zircon (ZrSiO₄), defect pair of a substitutional F impurity at the O site and a substitutional F impurity at the O site
functional: DFT (r2SCAN)
E(d = 4.93 Å) − E(nearest pair) for q = +2 (lowest found): -0.03 eV